DFT results

We ran PET-OMAD-S (machine-learned potential) on $\mathrm{Ca_{Sr}}$ in SrNiSn$_3$ (space group I4mm, No. 107) (1/5 substitution) and found that its ΔE$_{sub}$ is 0.34 eV. When $\mathrm{S_{As}}$ (site 4 of 5) in In$_3$GaAs$_4$ (space group Amm2, No. 38) (1/16 substitution) is calculated with DFT-LDA (remark: doubtful: it includes the strain energy of another functional's geometry), the ΔE$_{sub}$ is -0.24 eV. We ran r2SCAN meta-GGA on $\mathrm{Pb_{As}}$ in SrPd$_2$SnAs (space group Cmme, No. 67) (1/6 substitution) and found that its ΔE$_{sub}$ is 0.77 eV. When Se substituting for Te in Ni5InTe (space group P4/mmm) (1 in 4) is calculated with r2SCAN meta-GGA, the ΔE$_{sub}$ is -0.15 eV. We ran HSE06+D3(BJ) on $\mathrm{Cl_{Se}}$ (site 2 of 4) in Ta$_2$WMoSe$_8$ (space group P$\bar{6}$m2, No. 187) (1/32 substitution) (remark: doubtful: the cell isn't fully relaxed) and found that its ΔE$_{sub}$ is 0.51 eV. When Se substituting for Sb (site 3 of 4) in Ga8As3Sb5 (space group Amm2) (1 in 10) is calculated with r2SCAN+D3(BJ) (remark: doubtful), the ΔE$_{sub}$ is -0.06 eV. When $\mathrm{C_{N}}$ (6-fold site) in Ca$_3$Ta$_3$WN$_8$ (space group R$\bar{3}$m, No. 166) (1/16 substitution) is calculated with HSE06 hybrid DFT, the ΔE$_{sub}$ is 1.96 eV. When Au substituting for Ag in AgGa2Se4 (space group P-42m) (1 in 4) is calculated with HSE06 hybrid DFT, the ΔE$_{sub}$ is 0.35 eV.